First-principles data

According to ωB97M-V//ωB97X-D3(BJ), the gas-phase ligand exchange Rh(acac)(cod) + AlH(CH3)2 → RhH(cod) + Al(acac)(CH3)2 (acac: acetylacetonate, cod: 1,5-cyclooctadiene) (remark: not checked against measurements) has a reaction enthalpy at 298 K of -78.7 kJ/mol, a Gibbs energy of reaction at 100 °C and 1 bar of -82.7 kJ/mol, a Gibbs energy of reaction at 200 °C and 1 bar of -84.5 kJ/mol, a Gibbs energy of reaction at 300 °C and 1 bar of -86.4 kJ/mol and a Gibbs energy of reaction at 400 °C and 1 bar of -88.4 kJ/mol.

At the harmonic transition-state theory on r2SCAN+rVV10//rev-vdW-DF2 level, the splitting of surface-bound N2H4 into surface-bound NH2NH and H on the molybdenum (321) surface already carrying 2.4 cyclopentadienyl ligands per square nanometer (slab area 1.67 × 10⁻¹⁴ cm² per cell) (remark: the same calculation in rev-vdW-DF2 missed its lab check on clean surfaces' barriers; the layer has a lower arrangement that the search missed; any barrier to entering the layer is left out) shows a log10 of the reaction probability per collision from the gas (300 °C, if the layer doesn't block it) of 0.0.

According to LAK with a full core hole on r2SCAN geometries, an O atom (neighbours Zn at 2.09 Å (which has 4 O), In at 2.11 Å (5 O), In at 2.19 Å (6 O), In at 2.22 Å (5 O); 2.65 Å from the defect) at an O vacancy (charge 0; the missing O was bonded to 2 In and 1 Ga; nearest metals Ga at 1.7 Å, In at 2.0 Å, In at 2.5 Å, Zn at 2.9 Å and In at 3.0 Å) in a-InGaZnO4 obtained at a quenching rate of 270 K ps⁻¹ (broadened by 1 eV, energy scale aligned to the experimental peak of ZnO) (remark: such values missed their lab check; a learned potential made the glass) has an onset of the O K-edge absorption (where the cross-section reaches 0.25 Mb) of 531.17 eV, a centroid of the O K-edge absorption (over 528 to 548 eV) of 538.06 eV, a peak energy of the O K-edge absorption (1st of 4 peaks) of 532.1 eV, a peak energy of the O K-edge absorption (2nd of 4 peaks) of 533.6 eV, a peak energy of the O K-edge absorption (3rd of 4 peaks) of 535.5 eV and a peak energy of the O K-edge absorption (4th of 4 peaks) of 539.9 eV.

At the ωB97M-V//ωB97X-D3(BJ) level, the gas-phase dissociation Pt(OH)(dmap)⁻ → Pt(dmap) + OH⁻ (dmap: 1-dimethylamino-2-propoxo) (remark: not checked against measurements) shows a dissociation energy at 0 K of 3.34 eV.

At the PBEsol on rescaled r2SCAN geometries level, an added chlorine atom in amorphous Ru80P20 (single model cell, deepest site, distances to Ru of 2.30, 2.30, 2.37, 2.37, 2.59, 2.93 Å, excluding zero-point vibrations) (remark: not checked against measurements; a learned potential made the glass) shows a solution energy at the most stable site (per atom, from Cl2 gas) of 1.74 eV.

According to rev-vdW-DF2 on r2SCAN+rVV10 geometries, the reaction Si-O + H2S → Si-SH + H-O of one molecule with one Si-O bond in amorphous HfSiO4 (at one 1.66 Å bond picked as typical, with the attacked Si bonded to 4 O, and the leaving O to 1 Si and 2 Hf at angles of 100° and 101° to the bond) (remark: the same calculation in r2SCAN+rVV10 missed its lab check on reaction energies; a learned potential made the glass; other bonds change too; the search is unsure in glasses with a metal) has a reaction energy (from the free gas and the empty glass, negative if favourable) of 1.53 eV.

At the r²SCAN level, an O atom (bonded to 1 In and 2 Ga at 1.80 to 2.14 Å) in amorphous In-Ga oxide (In:Ga = 1:2) (defect-free, quenched sample 7) (remark: such values missed their lab check; a learned potential made the glass) shows a quadrupole coupling C_Q of ¹⁷O of 4.34 MHz and a field-gradient asymmetry η of 0.56.

According to r2SCAN with a full core hole, an O atom (neighbours Ga at 1.87 Å (which has 5 O), Ga at 1.92 Å (5 O), In at 2.10 Å (5 O)) in amorphous In-Ga-Zn oxide (In:Ga:Zn = 1:4:1) (defect-free, quenched sample 8, 1 eV broadening, energy scale calibrated to ZnO's measured peak) (remark: not checked against measurements; a learned potential made the glass) has a peak cross-section of the O K-edge absorption (1st of 2 peaks) of 1.12 Mb and a peak cross-section of the O K-edge absorption (2nd of 2 peaks) of 1.00 Mb.